DFT results

CsLuTe2 [#166]; DD-r2SCANH with spin-orbit coupling; bandgap difference (lowest direct − fundamental, DD-r2SCANH) 0.70 eV
CsNaS [#129]; DD-r2SCANH with spin-orbit coupling; bandgap difference (lowest direct − fundamental, DD-r2SCANH) 0.11 eV
K2PbCl6 [Fm-3m]; DD-r2SCANH with spin-orbit coupling; bandgap difference (lowest direct − fundamental, DD-r2SCANH) 0.00 eV
Rb2PbF6 [#63]; DD-r2SCANH with spin-orbit coupling; bandgap difference (lowest direct − fundamental, DD-r2SCANH) 0.00 eV
Li2SiTeO6 [#163]; DD-r2SCANH with spin-orbit coupling; bandgap difference (lowest direct − fundamental, DD-r2SCANH) 0.12 eV
LaTaO4 [#13]; DD-r2SCANH with spin-orbit coupling; bandgap difference (lowest direct − fundamental, DD-r2SCANH) 0.25 eV
delta-K3AlF6; DD-r2SCANH; bandgap difference (lowest direct − fundamental, DD-r2SCANH) 0.00 eV
K3P [#194]; DD-r2SCANH; bandgap difference (lowest direct − fundamental, DD-r2SCANH) 0.08 eV
Tl2AgAsS4 [#121]; DD-r2SCANH with spin-orbit coupling; bandgap difference (lowest direct − fundamental, DD-r2SCANH) 0.00 eV
Ba3Bi2TeO9 [P-3c1]; DD-r2SCANH with spin-orbit coupling; bandgap difference (lowest direct − fundamental, DD-r2SCANH) 0.16 eV
BaV2O6 [C222]; DD-r2SCANH with spin-orbit coupling; bandgap difference (lowest direct − fundamental, DD-r2SCANH) 0.06 eV
tetragonal BiOCl [P4/nmm]; DD-r2SCANH with spin-orbit coupling; bandgap difference (lowest direct − fundamental, DD-r2SCANH) 0.50 eV